{"compound": "orthorhombic ordered TiRh2Si0.5Ge0.5", "space_group": "Cmmm, no. 65", "method": "r²SCAN", "mean bond length at the Ge site for 12-fold coordination [angstrom]": 2.707}
{"compound": "orthorhombic KInSe", "space_group": "Cmcm, no. 63", "method": "PET-MAD-S 1.6 (machine-learned potential)", "remark": "without LO-TO splitting", "highest phonon wavenumber at q = 0 (without LO–TO splitting) [cm⁻¹]": 189}